We ran r²SCAN on the (112) surface of Sr2MgZn4Sn3 in P-4m2 (ending in ZnSn over Sr2MgZn2Sn) and found that its outward displacement of the outermost Zn atoms relative to the slab centre is -0.32 Å and its outward displacement of the outermost Sn atoms relative to the slab centre is 0.25 Å.